Computed values

compound  space group  case  method  remark  result  measured
Sc3In3Ga2N8  C2/m, #12  neutral In vacancy (site 1 of 2), supercell of 48 atoms  r²SCAN+rVV10  -  theoretical largest energy gap near the Fermi level 1.388 eV; theoretical E_LUMO − E_HOMO 0.000 eV  -
TaNbIn  I4mm, #107  substitutional Sn impurity at the In site, 1 out of 9  r²SCAN  -  substitutional energy -0.5 eV  -
Ba2CaIn2Sb4  C2/m, #12  -  PBEsol  -  E_form -0.8 eV per atom  -
Cu2SiSe4 (101)  I-42m, #121  14.2 Å thick  HSE06  doubtful: it includes the strain energy of another functional's geometry  surface energy per unit area 0.2 J/m2  -
La2Fe2Al2C  C2/m, #12  -  PBEsol  -  N(E) within ~0.2 eV of EF 0.735 states/eV per atom; Voigt–Reuss–Hill shear modulus 32.51 GPa; E_VRH 85.35 GPa; Poisson's ratio (Voigt–Reuss–Hill average) 0.313; longitudinal sound velocity vl (polycrystalline) 4.471 km s⁻¹; S-wave velocity of the polycrystalline material 2.335 km s⁻¹  -
zinc selenide  R3m, #160  -  HSEsol  -  theoretical energy gap 2.3 eV  ZnSe (cubic, F-43m): band gap = 2.8 eV
W4Mo3 (110)  C2/m, #12  8.6 Å thick  HSEsol  -  N(E) within ~0.2 eV of EF 0.580 states/eV per atom  -
TiRu5Al4 (110)  P4/mmm, #123  6.4 Å thick  r²SCAN  -  surface energy per unit area 2.5 J/m2  -
NaLiZnO2 (100)  C2/m, #12  10.5 Å thick  LDA  -  EA 2.5 eV  -
A15 Ta3Au  Pm-3n, #223  -  BEEF-vdW  -  N(E) within ~0.4 eV of EF 1.146 states/eV per atom  -
L12 CrPt3  -  substitutional Ta impurity at the Cr site, 1 out of 8  r²SCAN-L  doubtful: it includes the strain energy of another functional's geometry  substitutional energy -2.1 eV  -
Sc2CF2  R-3m, #166  two-dimensional crystal, layer number N = 1  HSE06+D3  -  nearest-neighbor distance averaged over all atoms 2.213 angstrom; thickness t measured between outermost atomic centres 4.790 angstrom; unit-cell edge length a 3.262 angstrom  -
InGaN2  Amm2  neutral N vacancy (site 4 of 5), 32-atom cell, from the pure elements  r²SCAN  -  formation energy E_f 3.1 eV  -
TaMnIrRh  I-4m2, #119  neutral antisite Mn on the Rh sublattice, 32-atom cell, chemical potentials of the pure elements  HSE06  doubtful: it includes the strain energy of another functional's geometry  formation energy E_f 1.6 eV  -
C11b Cr2Al  -  substitutional Be impurity at the Al site, 11.1% Be doping  r²SCAN  -  N(E) within ~0.4 eV of EF 0.720 states/eV per atom  -
CsZnI3 (110)  C2/m, #12  8.2 Å thick  WC  doubtful: it includes the strain energy of another functional's geometry  surface energy per unit area 0.1 J/m2  -